First-principles data

Within TM, Au1 Cd1 P1 (P63/mmc) is found to have a volume per atom of 19.0 Å3/atom.